[r²SCAN] Ge [P43212]: k²_max (thickness-shear mode) = 0.1 %, maximum e31,f = 0.20 C/m², highest piezoelectric harvester figure of merit = 0.17 GPa
[r²SCAN+U+rVV10 and HSE06] cubic C3H3MnNaO6 [P213]: k²_max (thickness-shear mode) = 2.6 %, maximum e31,f = 0.11 C/m², highest piezoelectric harvester figure of merit = 0.36 GPa
[r²SCAN+rVV10 and r²SCAN] hexagonal GaSr3Na3As4 [P63mc]: k²_max (thickness-shear mode) = 1.5 %, maximum e31,f = 0.31 C/m², highest piezoelectric harvester figure of merit = 0.69 GPa
[r²SCAN+rVV10 and r²SCAN] rhombohedral BiSbTe3 [R3m]: k²_max (thickness-shear mode) = 0.5 %, maximum e31,f = 0.36 C/m², highest piezoelectric harvester figure of merit = 0.1 GPa
[r²SCAN] triclinic Mo4SrBa3O16 [P1]: k²_max (thickness-shear mode) = 0.3 %, maximum e31,f = 0.11 C/m², highest piezoelectric harvester figure of merit = 0.13 GPa
[r²SCAN+rVV10 and r²SCAN] hexagonal CuLa3GeSe7 [P63]: k²_max (thickness-shear mode) = 5.1 %, maximum e31,f = 0.72 C/m², highest piezoelectric harvester figure of merit = 3.4 GPa
[r²SCAN] monoclinic Zn3TeS2 [Cc]: k²_max (thickness-shear mode) = 0.0 %, maximum e31,f = 0.02 C/m², highest piezoelectric harvester figure of merit = 0 GPa
[r²SCAN] trigonal NbSrAsO6 [P312]: k²_max (thickness-shear mode) = 1.0 %, maximum e31,f = 0.44 C/m², highest piezoelectric harvester figure of merit = 1.3 GPa